Calculated properties

RPBE predicts that silicon (Si) (space group P63/mmc, no. 194) (hexagonal-diamond structure, in tension along [10-10], other stresses relaxed) (remark: the same calculation in r2SCAN missed its lab check) has an ideal tensile strength (first peak of the true stress) of 18.8 GPa.

RPBE predicts that BeSe (space group F-43m) (in tension along [100], other stresses relaxed) (remark: the same calculation in r2SCAN missed its lab check; in r2SCAN an instability sets in before the peak) has an ideal tensile strength (first peak of the true stress) of 32.1 GPa.

DFT (r2SCAN) predicts that nickel (Ni) (space group Fm-3m, no. 225) (tensile loading in the [211] direction, uniaxial stress state) (remark: the same calculation in PBEsol missed its lab check; in PBEsol an instability sets in before the peak) has an ideal tensile strength (first peak of the true stress) of 27.2 GPa.

HSE06 on r2SCAN geometries predicts that an ordered alloy with bismuth at a site fraction x = 1/8 on the nitrogen sublattice of aluminum nitride (AlN) (space group P63mc, no. 186) (B4 parent lattice, cell formula Al8N7Bi, cell symmetry P3m1, total charge 0, tensile axis [0001], uniaxial stress conditions) (remark: not checked against measurements; earlier instabilities weren't tested) has an ideal tensile strength (estimated at r2SCAN's peak strain) of 20.8 GPa.

DFT (PBEsol) gives an ordered alloy with yttrium at a site fraction x = 1/16 on the copper sublattice of copper (Cu) (space group Fm-3m, no. 225) (Cu15Y, no net charge, symmetry Im-3m, stretched along [110], other stresses zero) (remark: not checked against measurements; earlier instabilities weren't tested) an ideal tensile strength (first peak of the true stress) of 3.14 GPa, an engineering tensile strain at the peak stress of 6.1 % and a change in the ideal tensile strength from the pure host's of -44.7 %.